compound	symmetry	case	functional	ΔV/V [%]
zirconium niobium nitride (ZrNb₂N₃)	P-3m1	at 4 GPa	DFT (PBEsol)	-1.250
Y2InGaO6	R3	at 12 GPa	DFT (r2SCAN)	-6.308